Crystal & System & Theory & Remark & Result \\
\hline
the gas-phase ligand exchange WO2Cl2 + SiH3N(CH3)2 → WO2(N(CH3)2)Cl + SiH3Cl & - & transition-state theory with Eckart tunneling on ωB97M-V//ωB97X-D3(BJ) & not checked against measurements & log₁₀[k∞(100 °C)/(cm³ molec⁻¹ s⁻¹)] -17.9; log₁₀[k∞(200 °C)/(cm³ molec⁻¹ s⁻¹)] -17.5; log₁₀[k∞(300 °C)/(cm³ molec⁻¹ s⁻¹)] -17.3; log₁₀[k∞(400 °C)/(cm³ molec⁻¹ s⁻¹)] -17.0 \\
gaseous MnCp(NH2)⁺ & quintet, cation of: amido(cyclopentadienyl)manganese & ωB97X-D3(BJ) & - & length of the shortest bond between central Mn and ligand C 2.224 Å; maximum Mn–C distance (central atom to ligand) 2.267 Å; distance between Mn and N 1.825 Å; Cp–Mn–N bond angle 180 degrees \\
appearance of Cl⁺ from gaseous WOCl4 under electron impact (co-products: WOCl3 + 2 e⁻) & - & PBE0-D3(BJ)//ωB97X-D3(BJ) & not checked against measurements & minimum energy thermochemically required for the reaction at 0 K 15.91 eV \\
C2H4 adsorbed on Cl-terminated Si(100)-(2×1) with one Cl per dimer atom & not dissociated, surface concentration 0.85E14 cm-2 & HSE06-D3//r²SCAN+rVV10 & not checked against measurements; at best metastable, as a reacted form is lower in r2SCAN+rVV10 & adsorption energy (negative if bound) -0.18 eV \\
amorphous SiO2 between W(110) electrodes with 1.8 more O per nm² & mean line of the regular O atoms 3 to 5.5 Å from the metal in the amorphous SiO2 in a stack & LAK ΔSCF on r²SCAN geometries & one small model of the interface; the stack has a lower, rebuilt form; the oxide's binding energies are probably too high & O 1s binding energy relative to the Fermi level, calibrated to one measured line 532.67 eV \\
gaseous SnF2I⁻ & singlet, anion of: difluoroiodotin & ωB97X-D3(BJ) & - & E_ZPE 0.100 eV \\
initially bare Cu(110), after adsorbing 11.2 I per nm² & 0.72 nm² cell & r²SCAN+rVV10 & a rebuilt layer, which a real surface needn't reach & pre-modification mean Bader charge of surface Cu that becomes bonded to 1 added I -0.01 e; mean net atomic charge (Bader) after modification, surface Cu with 1 added I neighbors 0.08 e; average backbond length to Cu before the modification for surface Cu bound to 1 of the added I (intact backbonds only) 2.512 Å; average backbond length to Cu after the modification for surface Cu bound to 1 of the added I (intact backbonds only) 2.512 Å \\
bilayer of α-In2Se3-type Ga2Se3 (fourfold side down) on α-In2Se3-type Ga2Se3 (fourfold side up) midway between AcBbA BcCaB and AcBbA CaAbC stacking & bottom-up stacking notation, uppercase anions & rev-vdW-DF2 & not checked against measurements; sensitive to the choice of valence shells & bilayer energy minus that of the AcBbA BcCaB stacking order 15.51 meV per unit cell; interlayer distance between facing atomic planes 3.339 Å \\
polar orthorhombic (Pca21) HfO2 with Zr on 75% of the cation sites, with the dopants filling adjacent cation planes in turn, normal to the polar phase's a axis & stress-free, Zr24Hf8O64 cell & r²SCAN+rVV10 & not checked against measurements & ⟨ε∞⟩ 4.98 \\
SiO2 layer on Si0.5Ge0.5(001) strained to match silicon in-plane & Si dangling bond (backed by two Si and one Ge, a model of the Pb1 centre) near the interface, 1.0 Å into the Si0.5Ge0.5 from interface 1, total charge 0, reaction: Si• + H2 → Si-H + H & RPBE & one path at one site in one model; the same calculation in HSE06 missed its lab check & Ea,fwd 1.33 eV; Ea,rev 0.19 eV; total-energy change from initial to final state 1.14 eV \\
SiO2 in the amorphous state & reaction Si-O + NH3 → Si-NH2 + H-O of one molecule with one Si-O bond, single typical site: bond length 1.63 Å, Si under attack with 4 O neighbors, departing O with 2 Si neighbors and a bond angle of 126° & r²SCAN+rVV10 & this method missed its lab check on reaction energies; a learned potential made the glass & Gibbs free energy of reaction at 25 °C with each gas at 1 bar 1.59 eV; Gibbs free energy of reaction at 400 °C with each gas at 1 bar 2.22 eV; Gibbs free energy of reaction at 900 °C with each gas at 1 bar 3.01 eV \\
bulk tetragonal (P42/nmc) Hf0.5Zr0.5O2 & - & one-shot HSE06 on r²SCAN+rVV10 orbitals and geometries & not checked against measurements & energy measured from that of the bulk P21/c monoclinic structure 125.9 meV per cation \\
3R-InSe & phosphorus on the selenium site, 3a site, 3-fold coordinated by In, average neighbour distance 2.65 Å, with elemental reservoirs & rev-vdW-DF2 with HSE06 band edges & not checked against measurements & defect formation energy at mid-gap 1.36 eV; lowest-formation-energy charge state at midgap -1 e \\
gas-phase ion-pair dissociation e⁻ + WF5Cl → WF4Cl⁺ + F⁻ + e⁻ & - & r²SCAN-D4//ωB97X-D3(BJ) & not checked against measurements & minimum energy thermochemically required for the reaction at 0 K 10.28 eV \\
Ga dangling bond (backed by three N) with Ge in place of the Ga near the interface of SiO2 on the polar faces of GaN & 0.7 Å deep in GaN, interface 1, Ga-face (0001) GaN/SiO2 & hybrid DFT (HSE06) & one site in one model & total spin moment in charge state +1 1 Bohr magnetons; length of the shortest bond formed by the Ge atom, with N, charge state +1 1.873 Å; IAO partial charge on Ge (charge state +1) 1.01 e; Hirshfeld spin population of the most spin-polarized atom, Ge, charge state +1 0.53 Bohr magnetons \\
Al/Ni-terminated NiAl(110) with adsorbed CH3C(CH2)N & - & rev-vdW-DF2 & - & shortest adsorbate-to-substrate C–Al bond distance 2.05 Å; shortest adsorbate-to-substrate C–Ni bond distance 2.27 Å; shortest adsorbate-to-substrate N–Al bond distance 1.86 Å; shortest adsorbate-to-substrate N–Ni bond distance 1.97 Å; adsorbate C–H bond length 1.10 Å; d_max(C-C) within the adsorbate 1.51 Å \\